First-principles data

Task: estimate the GGA-PBE result for the (110) face of diamond-cubic Ge (Fd-3m) (10.2-Å-thick slab passivated with hydrogen).
Answer: calculated direct band gap 0.866 eV

Task: estimate the DFT-LDA result for the (001) face of trirutile Ta2MgO6 (18.5 Å thick) (remark: doubtful: it includes the strain energy of another functional's geometry).
Answer: surface energy σ 2.47 J m⁻²

Task: estimate the SevenNet-0 (machine-learned potential) result for orthorhombic Co2MoTiSi2 (Pmn21).
Answer: bulk modulus 215 GPa

Task: estimate the GGA-PBEsol result for the (001) surface of orthorhombic NaO4Cl (Cmcm) (7.1 Å film).
Answer: CBM depth below vacuum 2.06 eV

Q: What does GGA-PBE give for HfTaSi (Amm2)?
A: The lattice parameter a is 4.470 angstrom, the lattice parameter b is 3.525 angstrom and the lattice parameter c is 13.38 angstrom.

Task: estimate the GGA-PBE result for monoclinic Al3YO6 (C2/m).
Answer: calculated largest energy gap near the Fermi level 4.411 eV and calculated electronic gap between occupied and empty levels 4.411 eV

Task: estimate the PET-OMat-S+D3(BJ) (machine-learned potential) result for the point defect Ag_Zn in rhombohedral AlZnScO4 (R3m) (substitution level 1/4).
Answer: substitution energy E_sub 3.99 eV

Task: estimate the GGA-PBEsol result for tetragonal PtSe (P42/m).
Answer: crystallographic density Dx 11.69 g cm⁻³, mean nearest-neighbour distance 2.430 angstrom, lattice parameter a 6.709 angstrom, lattice parameter c 6.917 angstrom and average distance between Pt and its 4 nearest neighbours 2.440 angstrom

Task: estimate the GGA-PBE result for the (100) surface of PdPtS2 (P2/m) (9.2 Å film).
Answer: surface energy σ 0.58 J m⁻²

Task: estimate the PET-OMAD-S (machine-learned potential) result for tetragonal InScYN3 (I4mm).
Answer: bulk modulus 169 GPa

Task: estimate the GGA-PBEsol result for the (100) face of monoclinic Al6Ni2TaTi3 (P2/m) (20.2 Å thick).
Answer: D(E) averaged from about 0.2 eV below to about 0.2 eV above EF 0.722 states/eV per atom

Task: estimate the DFT-LDA result for the point defect Co_Ru (site 3 of 3) in hexagonal Ru5Mo (P-6m2) (5% Co doping).
Answer: D(E) averaged from about 0.4 eV below to about 0.4 eV above EF 0.919 states/eV per atom